AuSnIrS₃ (Cmcm, orthorhombic), (011) face, top layer S, then S and SnS
functional: DFT-r2SCAN
surface energy: 0.43 J m-2

Ag4TeS5 (I4/m), (101) surface, ending in half a plane of S over Ag, S and Ag
functional: DFT-r2SCAN
work function φ: 5.22 eV

CuScHfSe₄ (Imma, orthorhombic), Sc(Cu)
functional: DFT-HSE06
remark: further charges may be stable
double donor level (2+/1+) above Ev: 0.57 eV
double donor level (2+/1+) below Ec: 0.02 eV
donor level (1+/0) above Ev: 0.59 eV
donor ionization energy (1+/0): 0.00 eV

ε-Bi2O3 (Pccn), Pb on Bi's site
functional: DFT-HSE06
transition level (1+/1-) above Ev: 0.89 eV
transition level (1+/1-) below Ec: 2.39 eV